According to hybrid DFT (HSE06), the Si vacancy (V_Si) in zircon (ZrSiO4) (charge -3, spin 1/2, about Cs symmetry, nucleus: Zr with 8 O at 2.06 to 2.27 Å, 2.06 Å from the atom with the most spin) (remark: this charge is never the stable one; the isotropic part is numerically unsure by about 3 MHz; the isotropic part lacks core polarization) has a ⁹¹Zr hyperfine interaction tensor eigenvalue closest to zero of -3.02 MHz, a ⁹¹Zr hyperfine interaction tensor eigenvalue of second-largest magnitude of 5.61 MHz and an A(⁹¹Zr) principal value (largest in magnitude) of 5.62 MHz.